First-principles data

formula  symmetry  method  result
Ce1 Cs1 Fe1 S3  #11  r2SCAN+rVV10  energy above the ground-state hull 54 meV atom⁻¹; cohesive energy of the solid 4.80 eV/atom; mass per unit volume 4.00 g/cm3
Ru1 Y3 Zn1  #69  DFT (r2SCAN)  average volume of yttrium atoms by Bader partitioning 18.6 Å^3; average volume of ruthenium atoms by Bader partitioning 32.0 Å^3; average volume of zinc atoms by Bader partitioning 31.3 Å^3
Bi1 H1 Mg2  #62  r2SCAN shifted to the HSE06 gap  calculated energy difference ΔE (absorption onset minus band gap) 0.36 eV; direct optical absorption onset E_onset at 10 μm⁻¹ 2.01 eV; α at 589 nm (direct transitions only) 13 per μm; ideal solar cell efficiency η (thickness L = 0.5 μm, direct absorption) 22.2 %
Bi1 Ge1 Se5 Sr2  #36  r2SCAN+rVV10  average net Bader charge per Sr atom 1.54 e; average net Bader charge per Bi atom 1.13 e; average net Bader charge per Ge atom 0.78 e; average net Bader charge per Se atom -1.00 e
BaPd2Si2  Cmcm  DFT (r2SCAN)  width of the hyperbolic region 0.00 eV; mean imaginary dielectric constant ε₂ due to interband transitions at wavelengths of 800 to 2500 nm 15
Al5 Hf1 Mn1 Ni1  #107  DFT (r2SCAN)  interband part of Im ε(ω) at a photon energy of 0.5 eV 34; interband part of Im ε(ω) at a photon energy of 0.75 eV 29; interband part of Im ε(ω) at a photon energy of 1 eV 37; interband part of Im ε(ω) at a photon energy of 1.25 eV 33; interband part of Im ε(ω) at a photon energy of 1.5 eV 29; interband part of Im ε(ω) at a photon energy of 2 eV 25
Al2 Au8 Mn1  #2  DFT (r2SCAN)  ρλ along the worst axis 18.0 ×10⁻¹⁶ Ω m²; current spin polarisation P 5 %
FeAu2CrS4  P-3m1  DFT (r2SCAN)  electron effective mass in the ab plane 1.0 m_0; electron mass parallel to the c-axis 14 m_0
C16H13BrN2O3  #9  r2SCAN+rVV10  volume 10 Å^3/atom
Au2 Sc2 Si1 Sn1  #6  DFT (r2SCAN)  energy above the ground-state hull 50 meV atom⁻¹; cohesive energy of the solid 4.58 eV/atom; mass per unit volume 8.32 g/cm3; heat of formation with spin-orbit effects included -0.813 eV/atom
Ir1 Mn1 Ru1 Si1  #216  DFT (r2SCAN)  plasma energy 3.13 eV; square root of the mean-square Fermi velocity 3.65 ×10⁵ m/s; resistivity–mean free path product (ρλ) 19.8 ×10⁻¹⁶ Ω m²
Ag1 Rb1 S1  #194  r2SCAN+rVV10  ΔE(VB1–VB2) 0.00 eV
chlorogermane  #36  r2SCAN+rVV10  magnitude of CQ(Cl) 38.6 MHz; highest Cl NQR frequency 19.4 MHz
Cs2 Mg1 Se6 U2  #12  r2SCAN+rVV10  U 6d contribution to N(EF) in states per eV per U atom 0.056; U 5f contribution to N(EF) in states per eV per U atom 1.04; Se 4p contribution to N(EF) in states per eV per Se atom 0.047
BaMgAgAs2  I-4m2  DFT (r2SCAN)  magnitude of CQ(Mg) 1.45 MHz; highest Mg NQR frequency 0.434 MHz; Ag-site Vzz -0.07 ×10²¹ V/m²; (Vxx − Vyy)/Vzz at the Ag site 0.00; As-site Vzz 12.3 ×10²¹ V/m²; (Vxx − Vyy)/Vzz at the As site 0.85
Ba3 I2 P3  #62  r2SCAN+rVV10  interband part of Im ε(ω) at a photon energy of 3 eV 1.7; interband part of Im ε(ω) at a photon energy of 5 eV 5.2